diffusion of the F interstitial or interstitialcy along the (11-21) twin boundary in WC-type TaN
functional: r2SCAN
remark: not checked against measurements
activation energy for migration along [1-100]: 1.87 eV
activation energy for migration along [11-2-6]: 1.98 eV
lowest-direction migration energy relative to bulk: -1.99 eV
migration barrier in the easiest direction minus the bulk's, plus the segregation energy: -3.10 eV

dipalladium silicide [P-62m], Au diffusion by exchange with a vacancy, on Pd's site, paired with a vacancy of Pd
functional: RPBE on r2SCAN geometries
remark: not checked against measurements; activation energies built on it missed their lab check
Em along [001]: 0.96 eV
upper bound on the barrier to 3D long-range migration, Em: 1.00 eV
highest saddle-point energy for solute jumps, relative to the most stable solute–vacancy pair: 0.68 eV

diffusion of the Co vacancy along the Σ11 (113)[1-10] symmetric tilt grain boundary in fluorite CoSi2
functional: RPBE
remark: not checked against measurements; may depend on the cell's width
activation energy for migration along [33-2]: 2.98 eV
lowest-direction migration energy relative to bulk: -0.58 eV
migration barrier in the easiest direction minus the bulk's, plus the segregation energy: -2.08 eV

Au [Fm-3m], Fe migration by the vacancy mechanism, on Au's site, paired with a vacancy of Au
functional: RPBE on r2SCAN geometries
remark: not checked against measurements
migration energy for three-dimensional diffusion: 0.72 eV
highest saddle-point energy for solute jumps, relative to the most stable solute–vacancy pair: 0.72 eV
solute–vacancy binding enthalpy at 0 K (positive when the pair is bound): 0.02 eV

hafnium mononitride [Fm-3m], Mg diffusion by exchange with a vacancy, on Hf's site, paired with a vacancy of Hf
functional: optB86b-vdW on r2SCAN geometries
remark: not checked against measurements; activation energies built on it missed their lab check
migration energy for three-dimensional diffusion: 4.44 eV
highest saddle-point energy for solute jumps, relative to the most stable solute–vacancy pair: 2.43 eV

diffusion of the pair of substitutional Si and a vacancy on Ni sites in bulk NiAl
functional: r2SCAN
remark: this method missed its lab check; the defect's lowest form includes an antisite, and might come apart; a path might leave an antisite behind
migration energy: 2.51 eV

nickel disilicide [Fm-3m], Y diffusion by exchange with a vacancy, on Ni's site, paired with a vacancy of Ni
functional: r2SCAN
remark: not checked against measurements; activation energies built on it missed their lab check
migration energy for three-dimensional diffusion: 3.61 eV
highest saddle-point energy for solute jumps, relative to the most stable solute–vacancy pair: 3.61 eV

diffusion of the O self-interstitial along the (120) twin boundary in monoclinic HfO2, charge -2
functional: HSE06
remark: the same calculation in r2SCAN missed its lab check; no finite-size charge correction; may depend on the cell's width
migration barrier in the plane, perpendicular to [001]: 1.41 eV
lowest-direction migration energy relative to bulk: 0.08 eV

diffusion of the interstitial F along the (113) twin boundary in C54 TiSi2, with a the shortest axis and c the longest
functional: r2SCAN
remark: not checked against measurements; some host atoms leave their sites in the lowest form
activation energy for migration along [1-10]: 1.56 eV
migration barrier in the plane, perpendicular to [1-10]: 1.80 eV
lowest-direction migration energy relative to bulk: 1.22 eV
migration barrier in the easiest direction minus the bulk's, plus the segregation energy: -1.36 eV

vanadium aluminium carbide [P63/mmc], W diffusion by exchange with a vacancy, on Al's site, paired with a vacancy of Al
functional: PBEsol on r2SCAN geometries
remark: not checked against measurements; activation energies built on it missed their lab check
activation energy for migration within the (001) plane: 1.37 eV
highest saddle-point energy for solute jumps, relative to the most stable solute–vacancy pair: 1.37 eV

diffusion of the pair of substitutional Cl and a vacancy on Si sites in bulk tetragonal WSi2
functional: RPBE
remark: the same calculation in r2SCAN missed its lab check
migration energy: 1.36 eV

tantalum metal [P42/mnm], Ni_i diffusion
functional: RPBE on r2SCAN geometries
remark: not checked against measurements; a lower path may be missing; activation energies built on it missed their lab check
Em along [001]: 0.97 eV
upper bound on the barrier to 3D long-range migration, Em: 1.01 eV

diffusion of the pair of substitutional Sn and a vacancy on Ni sites in bulk MnP-type NiSi
functional: PBEsol
remark: not checked against measurements; the defect's lowest form includes an antisite, and might come apart
migration energy: 2.46 eV

molybdenum monocarbide [P-6m2], Rh_i diffusion
functional: optB86b-vdW on r2SCAN geometries
remark: not checked against measurements
activation energy for migration within the (001) plane: 1.00 eV
upper bound on the barrier to 3D long-range migration, Em: 2.92 eV
highest saddle-point energy along the Rh diffusion path relative to bulk Rh: 9.85 eV
energy cost of the true interstitial over the most stable form, where it replaces a host atom on its site: 0.38 eV
activation energy for migration as a true interstitial, with no stop on a host atom's site: 2.53 eV

hafnium monocarbide [Fm-3m], W diffusion by exchange with a vacancy, on Hf's site, paired with a vacancy of Hf
functional: PBEsol on r2SCAN geometries
remark: not checked against measurements; a lower path may be missing; activation energies built on it missed their lab check
migration energy for three-dimensional diffusion: 6.16 eV
highest saddle-point energy for solute jumps, relative to the most stable solute–vacancy pair: 6.16 eV

AlSc [Pm-3m], W diffusion by exchange with a vacancy, on Al's site, paired with a vacancy of Al
functional: PBEsol on r2SCAN geometries
remark: not checked against measurements; the whole cell distorts, so it may depend on the cell's size; an upper bound; activation energies built on it missed their lab check
migration energy for three-dimensional diffusion: 2.83 eV
highest saddle-point energy for solute jumps, relative to the most stable solute–vacancy pair: 2.71 eV